First-principles data

amorphous InGaZnO4, O atom (bonded to 2 In, 1 Ga and 1 Zn; 3.40 Å from the defect) at an O vacancy (charge +2; the missing O was bonded to 2 Ga and 1 Zn; nearest metals Ga at 2.3 Å, Zn at 2.6 Å, Ga at 3.0 Å, Ga at 3.4 Å and Zn at 3.4 Å) | r²SCAN (remark: not checked against measurements; a learned potential made the glass; without the cell's charged background, about 0.2 eV higher per unit of positive charge; with the core hole its sign may differ) | O 1s binding energy shift in the initial-state approximation, relative to the O mean in the pristine film -0.22 eV | initial-state contribution to the O 1s binding energy shift, referenced to the same atom with no defect present -0.29 eV